Simulation summary

pyrite-type PbO₂, Ag-for-Pb substitution, sublattice concentration 1/8 | DFT-r2SCAN | length of lattice vector a 5.335 angstrom | doped-site bond distance d_avg, averaged over the 6 nearest neighbours 2.113 angstrom | ΔV_atom/V_atom -1.777 %
BaSr₂Mg in C2/m, Ag-for-Mg substitution, sublattice concentration 1/8 | DFT-PBEsol | length of lattice vector a 8.340 angstrom | b 8.347 angstrom | c 11.17 angstrom | doped-site bond distance d_avg, averaged over the 8 nearest neighbours 3.487 angstrom | ΔV_atom/V_atom -1.308 %
Ca₂AgCu₃P₄ in P-4m2, Sb-for-P substitution (site 3 of 3), 25% Sb-doped | DFT-r2SCAN | length of lattice vector a 4.198 angstrom | c 10.26 angstrom | doped-site bond distance d_avg, averaged over the 5 nearest neighbours 2.726 angstrom | ΔV_atom/V_atom 8.791 %
Hf4GaSnN2 in P-6m2, Nb substituting for Hf (site 2 of 2), 1 in 16 | DFT-r2SCAN | length of lattice vector a 3.220 angstrom | c 14.16 angstrom | doped-site bond distance d_avg, averaged over the 3 nearest neighbours 2.242 angstrom | ΔV_atom/V_atom -0.494 %
BaCrS₂ in P4/nmm, Cu-for-Cr substitution, sublattice concentration 1/8 | DFT-r2SCAN | length of lattice vector a 4.597 angstrom | c 9.104 angstrom | doped-site bond distance d_avg, averaged over the 5 nearest neighbours 2.448 angstrom | ΔV_atom/V_atom -0.925 %
La₃Ir in Pnma | DFT-r2SCAN | length of lattice vector a 7.366 angstrom | b 10.21 angstrom | c 6.698 angstrom | mass per unit volume 8.026 g/cc | average nearest-neighbor distance ⟨d_NN⟩ 2.869 angstrom | minimum interatomic distance 2.830 angstrom
Tl2ZrBr6 in R-3, Nb substituting for Zr, 1 in 4 | r2SCAN+rVV10 | length of lattice vector a 7.408 angstrom | c 17.91 angstrom | doped-site bond distance d_avg, averaged over the 6 nearest neighbours 2.571 angstrom | ΔV_atom/V_atom -0.625 %
CaMgTaN₃ in P2₁/m | DFT-r2SCAN | length of lattice vector a 5.850 angstrom | b 3.138 angstrom | c 7.804 angstrom
L12 Pt₃Ag | DFT-r2SCAN | length of lattice vector a 3.972 angstrom; vs observed: a = 3.9 Å (AuCu3 I type (L1_2))
chalcopyrite AgAlSe₂ in I-42d, vanadium-for-Ag substitution, 25% V-doped | DFT-r2SCAN | length of lattice vector a 6.042 angstrom | c 10.71 angstrom | doped-site bond distance d_avg, averaged over the 4 nearest neighbours 2.598 angstrom | ΔV_atom/V_atom -0.729 %
HfNb₂C₃ in P-3m1, Ti-for-Nb substitution, sublattice concentration 1/8 | DFT-r2SCAN | length of lattice vector a 3.198 angstrom | c 7.825 angstrom | doped-site bond distance d_avg, averaged over the 6 nearest neighbours 2.229 angstrom | ΔV_atom/V_atom -0.719 %
CrPO₄F in C2/c, N-for-O substitution (site 1 of 2), sublattice concentration 1/16 | DFT-r2SCAN | length of lattice vector a 6.787 angstrom | b 7.546 angstrom | c 7.170 angstrom | average distance from the impurity site to its closest neighbour 1.654 angstrom | ΔV_atom/V_atom -0.552 %
YPd₂Ga in Pnma | DFT-r2SCAN | length of lattice vector a 7.399 angstrom | b 7.067 angstrom | c 5.571 angstrom | mass per unit volume 8.470 g/cc | average nearest-neighbor distance ⟨d_NN⟩ 2.645 angstrom | minimum interatomic distance 2.529 angstrom
Sc₂GaAl₂N₅ in R-3m, C-for-N substitution (next to 3 Ga and 3 Sc), 20% C-doped | DFT-r2SCAN | length of lattice vector a 3.031 angstrom | c 37.64 angstrom | doped-site bond distance d_avg, averaged over the 6 nearest neighbours 2.235 angstrom | ΔV_atom/V_atom 2.561 %
Rh2Pd in P-3m1 | DFT-r2SCAN | length of lattice vector a 2.711 angstrom | c 6.649 angstrom
Ca₃RhZn₃ in P-1 | DFT-PBEsol | length of lattice vector a 4.120 angstrom | b 5.735 angstrom | c 14.61 angstrom